{"formula": "β-Si₃N₄(0001) terminated with 6.0 NH₂ and 6.0 NH groups per nm²", "case": "reaction N-H* + B(OEt)3 → N-B(OEt)2* + EtOH (first ligand exchange), 1.50 nm² cell", "xc": "r2SCAN+rVV10", "length of the new B-N bond in the product [Å]": 1.42}